crystal & space group & theory & result \\
\hline
Ba2Fe2O5 & C2/c & r2SCAN+U & ΔE_f -2.35 eV per atom \\
Pu₂ScBr₆ & C2/m, no. 12 & r2SCAN+rVV10 & DOS-weighted average of E − E_VBM over occupied Br 4p states -4.98 eV \\